Simulation summary

The Zn-Cr pair (Zn_Si–Crᵢ) in elemental silicon (Si) (charge 0, spin 2, about Cs symmetry, nucleus: Si with 4 Si at 2.33 to 2.36 Å, 4.88 Å from the atom with the most spin) was studied in r2SCAN on HSE06 geometries, where its spin density integrated over the atom's Voronoi cell equals 0.024 electrons. Within DFT-HSE06, Sc on Si's site next to interstitial O in 4H-SiC (space group P63mc) (4H polytype, charge 0, spin 1/2, on the quasi-cubic site of Si, about Cs symmetry, nucleus: C with 1 O at 1.36 Å, 2 Si at 1.83 Å and 1 Sc at 2.42 Å, with the most spin) is found to have an isotropic ¹³C hyperfine coupling constant of 68.4 MHz, a ¹³C anisotropic hyperfine parameter b (A∥ = a + 2b) of 61.3 MHz, a spin density integrated over the atom's Voronoi cell of 0.618 electrons, a s-orbital spin population in the atom's PAW sphere of 0.021 electrons and a l = 1 component of the spin population in the atom's PAW sphere of 0.327 electrons. The band of the bend of OH bonded to Hf (one mode per cell) at the reacting site after the step Hf-O-H* + SiH(NMe2)3 → Hf-O-SiH(NMe2)2* + HNMe2 (earlier: HfCl4 binds at O-H and loses Cl as HCl, then H2O replaces the grafted group's Cl with OH, releasing HCl (three times)) on hydroxylated (101) face of α-cristobalite SiO₂ with 4.9 OH nm⁻² present as single silanols (computational cell 1.6 nm² in area) was studied in DFT-PBEsol (remark: not checked against measurements; the product may have lower forms; less sure, as it couples to atoms that were held; rough, from few k-points), where its IR intensity per cell summed over both in-plane directions equals 420 km/mol. Within r2SCAN with half a core hole, an O atom (neighbours Zn at 1.90 Å (which has 4 O), Zn at 1.92 Å (4 O), Zn at 1.97 Å (4 O), Zn at 2.05 Å (4 O)) in amorphous In-Ga-Zn oxide (In:Ga:Zn = 1:1:2) (defect-free, quenched sample 5, 1 eV broadening, energy scale calibrated to ZnO's measured peak) (remark: not checked against measurements; a learned potential made the glass) is found to have an O K-edge XAS peak cross-section (1st of 4 peaks) of 1.05 Mb, an oxygen K-edge photoabsorption cross section at peak 2 of 4 of 1.15 Mb, a maximum cross-section of the 3rd of 4 peaks in the O K-edge absorption spectrum of 0.67 Mb and an O K-edge absorption cross section at the 4th of 4 peaks of 0.57 Mb. Within HSE06 ΔSCF on r2SCAN+rVV10 geometries, a C atom (in C2H5; bonded to 3 H and C; one of 2 alike) of reacted GaEt3 (split into C2H5Ga (on N) and 2 × C2H5 (on Si)) on bare β-Si₃N₄ (0001) surface (θ = 0.67 nm⁻²) (remark: not checked against measurements; the surface is metastable, as it has a lower form; other products may be lower) is found to have a C 1s binding energy shift relative to C bonded to 3 H and C in gas-phase GaEt3 of -0.21 eV. Within DFT-r2SCAN, an O atom (neighbours Ga at 1.79 Å (which has 4 O), Zn at 1.91 Å (4 O), Zn at 1.94 Å (4 O)) in amorphous indium gallium zinc oxide with an atomic ratio of In:Ga:Zn = 1:3:6 (non-defective cell, melt-quench realization 6) (remark: not checked against measurements; a learned potential made the glass) is found to have an initial-state O 1s binding energy relative to the average for oxygen in the defect-free film of -0.01 eV. Within optB88-vdW//rev-vdW-DF2, the reaction Al(CH₃)₂* + NiCl₂* → Al(CH₃)₂Cl* + NiCl* on the Al-terminated NiAl(100) surface (remark: the same calculation in rev-vdW-DF2 missed its lab check; close to its periodic image, so may depend on the cell's size; further bonds break past the saddle) is found to have an activation energy relative to the separately adsorbed reactants of 0.40 eV. Within RPBE//rev-vdW-DF2, the elementary step SiF₃I* + * → SiF₂I* + F* on Mo₅Si₃(110) with Si termination (remark: not checked against measurements) is found to have a ΔE_rxn (species adsorbed separately) of -0.54 eV. the aqueous equilibrium [Pb(C5H7O2)(H2O)3]⁺ ⇌ [Pb(C5H7O2)(OH)] + 2 H2O + H⁺ (ligand, in any protonation state: acetylacetonate) was studied in r2SCAN-D4/SMD//B3LYP-D4 with 12 explicit outer waters (remark: the same calculation in ωB97M-V/SMD missed its lab check; the method's mean absolute error on like measurements is 2.6 log units), where its −log Ka at 25 °C equals 6.5. Within DFT-PBEsol, the band of the antisymmetric C-H stretch of CH3 bonded to C (2 modes per cell) at the reacting site after the step O-H* + Ru(EtCp)2 → O-Ru(EtCp)* + EtCpH on hydroxylated α-Al₂O₃(0001) slab bearing 15.3 bridging OH per square nanometer of surface (computational cell 1.4 nm² in area) (remark: not checked against measurements; the product may have lower forms) is found to have a per-cell infrared absorption intensity for light polarized normal to the surface of 7.7 km/mol. wurtzite Al0.75Sc0.25N with Zr on 6.25% of the cation sites and compensating vacancies on 2.08% of the cation sites ((0001) film at -2% biaxial strain, one quasi-random Al32Sc12Zr3N48 cell, uniform polarization reversal through the layered hexagonal structure) was studied in r2SCAN+rVV10, where its mean anion–cation relative displacement equals 1.091 Å and its anion effective charge Z_eff averaged over its displacement equals -2.96 e. The La-Li pair (La_Hf–Liᵢ) in baddeleyite-type hafnium(IV) oxide (lowest-energy configuration for each charge state) was studied in DFT-HSE06 (remark: not checked against measurements), where its relaxation volume ΔV_rel of the +1 charge state, Fermi energy at the valence band edge equals 20.0 Å3 and its relaxation volume ΔV_rel of the +1 charge state, Fermi energy at the conduction band edge equals 20.1 Å3. Within LAK on r2SCAN geometries, an In atom (bonded to 5 O at 2.06 to 2.65 Å) in amorphous indium gallium zinc oxide with an atomic ratio of In:Ga:Zn = 5:1:6 (non-defective cell, melt-quench realization 5) (remark: such values missed their lab check, which had only other elements; a learned potential made the glass) is found to have a C_Q(¹¹⁵In) of 287 MHz. Within r2SCAN+rVV10, the etch step (*Ge)GeH2F → *GeF + GeH2(g) (GeH2 leaving) on Ge(111), with one H on each top Ge atom (1.25 nm² cell) (remark: the saddle covers only part of the step) is found to have a change in the slab's outward dipole per simulation cell on going from the unreacted surface to the saddle point of -0.16 e Å and a q_Hirshfeld(reacting F, TS) of -0.17 e. A substitutional vanadium impurity at the B site in zinc-blende boron nitride (total magnetic moment 1 μB for q = +1 and 2 μB for q = 0) was studied in HISS (remark: this method missed its lab check), where its (0/+) charge transition level above the VBM equals 2.06 eV and its donor ionization energy (0/+) equals 4.59 eV. The reaction Ti* + Hdmae(g) → Ti(dmae)* + H* (on O) (dmae = 2-dimethylaminoethoxide) at a top Ti atom (originally bonded to 5 O) on bare anatase TiO₂(101) (periodic surface cell, 1.55 nm² in area) was studied in r2SCAN+rVV10 (remark: not checked against measurements), where its ligand uptake energy (negative = exothermic) equals -2.05 eV.